Hg₃Ta₂(SO₄)F₁₀ [Fdd2]
functional: r2SCAN+rVV10
remark: without LO-TO splitting
highest phonon wavenumber at q = 0 (without LO–TO splitting): 1189 1/cm